Compound; Space group; System; Functional; Result
MnHf3Sc3Te2; P-62m; -; HSEsol; "density of states within about 0.4 eV of the Fermi energy 0.524 states/eV per atom; spin polarization near E_F -3.42 %; maximum local spin moment 2.954 Bohr magnetons"
AgPd3; Cmmm; neutral Ag-on-Pd antisite defect (AgPd) (next to 2 Ag and 10 Pd), 32-atom simulation cell; DFT (r2SCAN); density of states within about 0.4 eV of the Fermi energy 0.972 states/eV per atom